Crystal & Space group & Functional & Mean bond length at the Mg site for 6-fold coordination [angstrom] \\
\hline
orthorhombic ordered AgMg0.5Zn1.5 & Cmcm, #63 & r²SCAN & 2.669 \\